Calculated properties

[PBE] C54 TiSi2 (Fddd), +1.5% biaxial strain in the (010) plane: calculated energy band gap = 0.00 eV [observed: unstrained TiSi2 (face-centred orthorhombic, Fddd): band gap 0 eV (a metal, no gap)]
[PBE0] Na2MgSe2 (Ibam), -1.2% uniaxial strain along [001]: calculated energy band gap = 3.81 eV